We ran ωB97X-D3(BJ) on gaseous P(OMe)⁻ (doublet, anion of: methoxophosphorus) and found that its zero point energy (ZPE) is 1.121 eV, its lowest harmonic frequency is 122 cm-1 and its highest vibrational frequency in the harmonic approximation is 3036 cm-1. When gaseous SnMe3(NHtBu)⁻ (doublet, anion of: (tert-butylamido)trimethyltin) is calculated with ωB97X-D3(BJ) (remark: the ion is at best metastable), the zero point energy (ZPE) is 6.593 eV. When gaseous Zn(OiPr)2 (name: diisopropoxozinc) is calculated with ωB97X-D3(BJ), the zero point energy (ZPE) is 5.354 eV. When gaseous CH2(SiMe3)2 (name: bis(trimethylsilyl)methane) is calculated with ωB97X-D3(BJ), the zero point energy (ZPE) is 6.835 eV. When gaseous HfO (name: hafnium monoxide) is calculated with ωB97X-D3(BJ), the zero point energy (ZPE) is 0.062 eV and the vibrational wavenumber in the harmonic approximation is 1007 cm-1. We ran ωB97X-D3(BJ) on gaseous HOCl⁺ (doublet, cation of: hypochlorous acid) and found that its zero point energy (ZPE) is 0.358 eV. When gaseous IrH(CO)3 (name: tricarbonylhydridoiridium) is calculated with ωB97X-D3(BJ), the zero point energy (ZPE) is 0.884 eV, the lowest harmonic frequency is 33 cm-1 and the highest vibrational frequency in the harmonic approximation is 2252 cm-1. When gaseous BCl2(OtBu)⁺ (doublet, cation of: (tert-butoxy)dichloroborane) is calculated with ωB97X-D3(BJ), the zero point energy (ZPE) is 3.565 eV.